DFT results

Formula & Symmetry & Case & Method & Remark & Surface energy [J/m2] & observed \\
\hline
Pd₃Ni & C2/c & (001) surface plane, 6.6 Å film & vdW-DF-cx & doubtful: it includes the strain energy of another functional's geometry & 1.97 & - \\
RuNiSi₂ & P2₁ & (001) surface plane, 4.6 Å film & MACE-MPA-0+D3(BJ) (machine-learned potential) & - & 2.34 & - \\
C40 NbSi2 & P6222 & (0001) surface, 4.4 Å film & PBE & - & 2.11 & - \\
tungsten carbide & P6₃/mmc & (101̄0) surface plane, 10.1 Å film & PBE & - & 2.48 & WC (P-6m2): mean surface energy 2.8 J/m² \\
Ca₂P & R3̄m & (112̄0) surface plane, 10.4 Å film & r2SCAN & doubtful: it includes the strain energy of another functional's geometry & 0.71 & - \\
tetragonal scheelite BiVO4 & I41/a & (001) surface, 8.7 Å film & PET-OMat-S (machine-learned potential) & - & 0.37 & - \\
TaNbCN & P3m1 & (112̄0) surface plane, 6.0 Å film & MACE-MPA-0 (machine-learned potential) & - & 2.35 & - \\
Al₂NP & P3m1 & (112̄0) surface plane, 7.0 Å film & PET-OMat-S (machine-learned potential) & - & 0.38 & - \\
V₂B₃ & Cmcm & (001) surface plane, 10.4 Å film & PET-OMat-S (machine-learned potential) & - & 3.64 & - \\
fluorite-type cobalt disilicide & - & (111) surface plane, 9.2 Å film & LDA & doubtful: it includes the strain energy of another functional's geometry & 1.92 & - \\
2-manganese tetraphosphide & - & (010) surface plane, 5.4 Å film & MACE-MPA-0 (machine-learned potential) & - & 0.78 & - \\
zinc-blende CdS & F-43m & (110) surface, 10.5 Å film & MACE-MPA-0 (machine-learned potential) & - & 0.33 & - \\
TiCrC₂ & R3̄m & (112̄0) surface plane, 5.9 Å film & PBE & doubtful: it includes the strain energy of another functional's geometry & 2.75 & - \\
TeS₃ & Im3̄m & (111) surface plane, 4.8 Å film & MACE-MPA-0 (machine-learned potential) & - & 0.04 & - \\
TiNb₃C₂N₂ & P6̄m2 & (112̄0) surface plane, 6.1 Å film & PBE & - & 2.78 & - \\
LuGa3 & Pm-3m & (111) surface, 7.2 Å film & r2SCAN & - & 1.06 & - \\
ThRu₂Ge₂ & I4/mmm & (100) surface plane, 6.4 Å film & PBEsol & - & 2.11 & - \\
Ga₃SbAs₂ & P3m1 & (112̄0) surface plane, 4.2 Å film & PBE+D3(BJ) & doubtful: it includes the strain energy of another functional's geometry & 0.58 & - \\
NbZrN₂ & P6̄m2 & (112̄0) surface plane, 7.6 Å film & PBEsol & - & 2.73 & - \\
AgTlSe & Pnma & (010) surface, 11.5 Å film & PBEsol & - & 0.35 & - \\
CaF2-type nickel disilicide & - & (111) surface plane, 18.7 Å film & PBEsol & - & 1.24 & - \\
Na₄ZrCO₆ & C2 & (100) surface plane, 14.0 Å film & PBEsol & doubtful: it includes the strain energy of another functional's geometry & 0.55 & - \\
rock-salt lanthanum monoselenide & - & (110) surface plane, 10.6 Å film & PBEsol & - & 1.01 & - \\
PtSeTe & P3m1 & (112̄0) surface plane, 9.8 Å film & PBEsol & - & 0.95 & - \\
Sc4AlN5 & Immm & (010) surface, 8.9 Å film & r2SCAN & - & 1.25 & - \\
ordered Si₁.₅Ge₀.₅C & I4̄m2 & (100) surface plane, 8.1 Å film & PBE & doubtful: it includes the strain energy of another functional's geometry & 1.16 & - \\
NaHg2 & P6/mmm & (10-10) surface, 13.5 Å film & LDA & doubtful: it includes the strain energy of another functional's geometry & 0.73 & - \\
YSc2N3 & Immm & (001) surface, 9.8 Å film & PBEsol & - & 2.98 & - \\
epsilon-Ag₃Sn & Pmmn & (100) surface plane, 12.2 Å film & PET-OMAD-S (machine-learned potential) & - & 0.77 & - \\
CaNi₂Si₂ & I4/mmm & (100) surface plane, 4.0 Å film & LDA & doubtful: it includes the strain energy of another functional's geometry & 1.62 & - \\
t-tellurium & - & (0001) surface plane, 21.8 Å film & LDA & - & 0.54 & - \\
Si2N2O & Cmc21 & (010) surface, 8.2 Å film & LDA & - & 2.36 & - \\